Calculated properties

r2SCAN meta-GGA predicts that the (0001) Zr5ZnSb3 surface (P63/mcm) (terminated by half a layer of Zr2Zn over Zr3Sb3) has a tensile surface stress averaged over directions of 1.8 N/m.